Formula, Symmetry, Functional, Energy of formation [eV/atom]
rhombohedral Al5As4Sb, "R3m, rhombohedral", DFT (LDA), -0.4
monoclinic Ag4V, "C2/m, monoclinic", DFT-r2SCAN, 0.2
trigonal Al2V3HfC2, "P3m1, trigonal", DFT-r2SCAN, -0.6
rhombohedral AuCa2As, "R3m, rhombohedral", MACE-MPA-0 (machine-learned potential), -0.9